[r2SCAN+rVV10] alpha′-P4Se3 (Pnma): density = 3.22 g/cm³, energy above competing phases = 21 meV/atom, cohesive energy = 3.23 eV/atom